First-principles data

| crystal | symmetry | method | distance to the next valence band [eV] |
|---|---|---|---|
| triclinic C7H11O15S2Sc3 | P-1, no. 2 | r2SCAN+rVV10 | 0.00 |
| orthorhombic Rb2KAlP2 | Ibam, no. 72 | r2SCAN+rVV10 | 0.34 |